Calculated properties

Within scalar-relativistic r2SCAN, the S–Cl pair (neutral atoms, isolated) (lowest-lying state found, taken as positive with the positive pole at Cl) is found to have a dipole moment at a separation of 1.6 Å of 0.96 D and a dipole moment at a separation of 1.8 Å of 0.54 D.

the aqueous cleavage of the Si-O bond of Si(CH2Cl)(OH)2-OSiH3 (a cluster model of a low-k film or a silane's monolayer) by acid hydrolysis with H3O⁺ (3 further explicit waters, etchant at 1 mol/L, associative path) was studied in LC-ωPBE-D3(BJ)/SMD//B3LYP-D4 (remark: this method missed its lab check; the change with temperature is unreliable; probably too high, as the hydronium must stay beside the bond), where its decadic logarithm of the Eyring–Polanyi rate per bond in s⁻¹ at 80 °C with etchant at 1 mol dm⁻³ equals -2.7 and its decadic logarithm of the Eyring–Polanyi rate per bond in s⁻¹ at 160 °C with etchant at 1 mol dm⁻³ equals -1.8.

Within r2SCAN-D4//ωB97X-D3(BJ), the gas-phase ion-pair dissociation e⁻ + CFClI2 → CFI2⁺ + Cl⁻ + e⁻ (remark: not checked against measurements) is found to have a thermochemical threshold Eth(0 K) of 7.06 eV.

Within r2SCAN+rVV10, a free-standing (-111) film of 6 cation layers cut from monoclinic (P21/c) Hf0.5Zr0.5O2 (Hf and Zr in alternate planes, bare, doped with 1 Si for Hf per 44 Å² cell, dopants in the outermost cation layer) (remark: not checked against measurements; the k-mesh can miss a band edge) is found to have an ionization energy of the surface near the dopants of 7.54 eV, an ionization potential on the side away from the dopants of 6.83 eV, a dopant-side electron affinity of 3.57 eV, an electron affinity of the far surface of 2.87 eV and a computed electronic band gap (counting any surface states) of 4.0 eV.

An O atom (in C3H9HfO3; bonded to C and Hf; accepting an H bond from O; one of 2 alike) of reacted Hf(OMe)4 (split into C3H9HfO3 (on O and Si) and CH3O (on Si)) on dried a-SiO2 with strained, exposed Si atoms and 1.4 free OH groups per nm² (θ = 0.69 nm⁻²) was studied in PBEsol ΔSCF on r2SCAN+rVV10 geometries (remark: not checked against measurements; one small patch, and a learned potential made the glass; the surface is metastable, as it has a lower form; other products may be lower), where its O 1s BE shift (ref. O bound to C and Hf in Hf(OMe)4 vapor) equals -0.32 eV.

NH3 adsorbed on a full inhibitor layer of (dimethylamino)trimethylsilane (bound by SiMe3(NMe2) → SiC5H14N* + ½ H2; 1.9 per nm²) on pristine Ru(0001) (1.57 nm² periodic slab model) was studied in RPBE//r2SCAN+rVV10 (remark: r2SCAN+rVV10 missed its lab check on layers' densities and losses), where its non-dissociative adsorption energy (negative if bound) equals 0.06 eV.

Within transition-state theory on rev-vdW-DF2//r2SCAN+rVV10, the reaction Si2H6(g) → Si2H5* + H* (dissociative adsorption) at the two atoms of one dimer (bare Si and bare Si) on clean Si(001)-2×1, with one Sn atom just under the site (2.36 nm² cell) (remark: r2SCAN+rVV10 missed its lab check on barriers) is found to have a log10 of the rate constant in s⁻¹ from the adsorbed state at 800 °C of 11.0 and a log10 of the rate constant in s⁻¹ from the adsorbed state at 1000 °C of 11.2.

the gas-phase dissociative electron attachment e⁻ + IrCp(CO)(SMe2) → IrCp(SMe2)⁻ + CO was studied in PBE0-D3(BJ)//ωB97X-D3(BJ) (remark: not checked against measurements), where its thermochemical threshold Eth(0 K) equals 2.51 eV.